Computed values

dissociative electron ionisation of an isolated SbF2Cl molecule giving neutral SbFCl, F⁺ and 2 outgoing electrons
functional: PBE0-D3(BJ)//ωB97X-D3(BJ)
remark: not checked against measurements
thermochemical threshold at 0 K: 22.08 eV

the gas-phase dissociative electron attachment e⁻ + nPrCHO → CH2CH2CHO + CH3⁻, parent molecule: butanal
functional: CCSD(T)//ωB97X-D3(BJ)
remark: not checked against measurements
thermochemical threshold at 0 K: 3.71 eV

gas-phase dissociative ionization e⁻ + GaMe2(CF3) → GaMe2 + CF3⁺ + 2 e⁻
functional: r²SCAN-D4//ωB97X-D3(BJ)
remark: not checked against measurements
thermochemical threshold at 0 K: 12.17 eV

gas-phase ion-pair formation e⁻ + SnMeI3 → SnI3⁻ + CH3⁺ + e⁻
functional: B2GP-PLYP-D3(BJ)//ωB97X-D3(BJ)
remark: not checked against measurements
thermochemical threshold at 0 K: 8.44 eV

gas-phase dissociative electron attachment e⁻ + ZnEt(NH2) → Zn(NH2)⁻ + C2H5
functional: ωB97M-V//ωB97X-D3(BJ)
remark: not checked against measurements
thermochemical threshold at 0 K: 1.78 eV

EI fragmentation AlCl(PH3) + e⁻ → [PH3]⁺ + AlCl + 2e⁻ (gas phase)
functional: ωB97M-V//ωB97X-D3(BJ)
remark: not checked against measurements
thermochemical threshold at 0 K: 9.93 eV

EI fragmentation AlH2(NH3) + e⁻ → [NH3]⁺ + AlH2 + 2e⁻ (gas phase)
functional: r²SCAN-D4//ωB97X-D3(BJ)
remark: not checked against measurements
thermochemical threshold at 0 K: 10.97 eV

gas-phase dissociative ionization e⁻ + TiCl3(acac) → TiCl2(acac) + Cl⁺ + 2 e⁻, acac: acetylacetonato
functional: B2GP-PLYP-D3(BJ)//ωB97X-D3(BJ)
remark: not checked against measurements
thermochemical threshold at 0 K: 16.14 eV

gas-phase dissociative ionization e⁻ + IrCp(CO)(PF3) → IrCp(PF3) + CO⁺ + 2 e⁻
functional: ωB97M-V//ωB97X-D3(BJ)
remark: not checked against measurements; a ground state's spin is unsure
thermochemical threshold at 0 K: 17.12 eV

gas-phase dissociative ionization e⁻ + IrCp(SMe2) → Ir(SMe2) + Cp⁺ + 2 e⁻
functional: r²SCAN-D4//ωB97X-D3(BJ)
remark: not checked against measurements; a ground state's spin is unsure
thermochemical threshold at 0 K: 11.67 eV

gas-phase dissociative electron attachment e⁻ + GeMeF3 → GeF3⁻ + CH3
functional: r²SCAN-D4//ωB97X-D3(BJ)
remark: not checked against measurements
thermochemical threshold at 0 K: -0.22 eV

the gas-phase dissociative electron attachment e⁻ + MoCl3(OMe) → MoCl2(OMe) + Cl⁻
functional: r²SCAN-D4//ωB97X-D3(BJ)
remark: not checked against measurements
thermochemical threshold at 0 K: 0.02 eV

the gas-phase dissociative ionization e⁻ + SiOCl(OH) → SiCl(OH) + O⁺ + 2 e⁻
functional: ωB97M-V//ωB97X-D3(BJ)
remark: not checked against measurements
thermochemical threshold at 0 K: 19.21 eV

gas-phase dissociative electron attachment e⁻ + AlMe2(NCO) → AlMe2 + NCO⁻
functional: ωB97M-V//ωB97X-D3(BJ)
remark: not checked against measurements
thermochemical threshold at 0 K: 2.04 eV

gas-phase dissociative electron attachment e⁻ + CF3C≡CF → CF3CC⁻ + F, parent molecule: tetrafluoropropyne
functional: CCSD(T)//ωB97X-D3(BJ)
remark: not checked against measurements
thermochemical threshold at 0 K: 1.59 eV

the gas-phase dissociative ionization e⁻ + InMe(OH2) → InMe + H2O⁺ + 2 e⁻
functional: ωB97M-V//ωB97X-D3(BJ)
remark: not checked against measurements
thermochemical threshold at 0 K: 12.71 eV

the gas-phase dissociative electron attachment e⁻ + CF3CHFCF3 → CF3CHF⁻ + CF3, parent molecule: 1,1,1,2,3,3,3-heptafluoropropane
functional: ωB97M-V//ωB97X-D3(BJ)
remark: not checked against measurements
thermochemical threshold at 0 K: 2.49 eV

gas-phase dissociative electron attachment e⁻ + ZnMeF → ZnF + CH3⁻
functional: r²SCAN-D4//ωB97X-D3(BJ)
remark: not checked against measurements
thermochemical threshold at 0 K: 3.20 eV

the gas-phase dissociative electron attachment e⁻ + (SiMe2OMe)2O → (CH3)2SiOSi(CH3)2OCH3⁻ + OCH3, parent molecule: 1,3-dimethoxytetramethyldisiloxane
functional: B2GP-PLYP-D3(BJ)//ωB97X-D3(BJ)
remark: not checked against measurements
thermochemical threshold at 0 K: 4.18 eV

e + CH3CF3 → F + CH3CF2+ + 2e (dissociative ionization, gas phase), parent molecule: 1,1,1-trifluoroethane
functional: PBE0-D3(BJ)//ωB97X-D3(BJ)
thermochemical threshold at 0 K: 13.04 eV

gas-phase dissociative ionization e⁻ + NbO(OMe) → Nb(OMe)⁺ + O + 2 e⁻
functional: B2GP-PLYP-D3(BJ)//ωB97X-D3(BJ)
remark: not checked against measurements
thermochemical threshold at 0 K: 13.71 eV

the gas-phase dissociative electron attachment e⁻ + BClI → BCl⁻ + I
functional: CCSD(T)//ωB97X-D3(BJ)
remark: not checked against measurements
thermochemical threshold at 0 K: 1.82 eV

gas-phase dissociative electron attachment e⁻ + LuMe3 → LuMe2⁻ + CH3
functional: CCSD(T)//ωB97X-D3(BJ)
remark: not checked against measurements
thermochemical threshold at 0 K: 1.60 eV

EI fragmentation Si(O)H(OH) + e⁻ → [OH]⁺ + Si(O)H + 2e⁻ (gas phase)
functional: PBE0-D3(BJ)//ωB97X-D3(BJ)
remark: not checked against measurements
thermochemical threshold at 0 K: 18.18 eV

gas-phase dissociative electron attachment e⁻ + EtOH → C2H5 + OH⁻, parent molecule: ethanol
functional: CCSD(T)//ωB97X-D3(BJ)
remark: not checked against measurements
thermochemical threshold at 0 K: 2.18 eV

the gas-phase dissociative electron attachment e⁻ + ZnCl2(OMe2) → ZnCl(OMe2) + Cl⁻
functional: PBE0-D3(BJ)//ωB97X-D3(BJ)
remark: not checked against measurements
thermochemical threshold at 0 K: 1.05 eV

the gas-phase ion-pair formation e⁻ + Ga(C5Me5)Me2 → GaMe2⁺ + C5Me5⁻ + e⁻
functional: PBE0-D3(BJ)//ωB97X-D3(BJ)
remark: not checked against measurements
thermochemical threshold at 0 K: 7.31 eV

gas-phase dissociative electron attachment e⁻ + AlEt2Cl → AlEt2⁻ + Cl
functional: ωB97M-V//ωB97X-D3(BJ)
remark: not checked against measurements
thermochemical threshold at 0 K: 4.33 eV

electron-attachment-induced cleavage of vapor-phase RuFCl2 into neutral RuFCl and the atomic chlorine anion
functional: PBE0-D3(BJ)//ωB97X-D3(BJ)
remark: not checked against measurements
thermochemical threshold at 0 K: -1.06 eV

gas-phase dissociative ionization e⁻ + ZrCpMe → ZrCp⁺ + CH3 + 2 e⁻
functional: ωB97M-V//ωB97X-D3(BJ)
remark: not checked against measurements
thermochemical threshold at 0 K: 8.45 eV

EI fragmentation HfCl4(OH2) + e⁻ → [H2O]⁺ + HfCl4 + 2e⁻ (gas phase)
functional: PBE0-D3(BJ)//ωB97X-D3(BJ)
remark: not checked against measurements
thermochemical threshold at 0 K: 12.99 eV

the gas-phase ion-pair formation e⁻ + WOBr4 → WOBr3⁺ + Br⁻ + e⁻
functional: CCSD(T)//ωB97X-D3(BJ)
remark: not checked against measurements; some of this molecule's thresholds have a large triples correction
thermochemical threshold at 0 K: 6.55 eV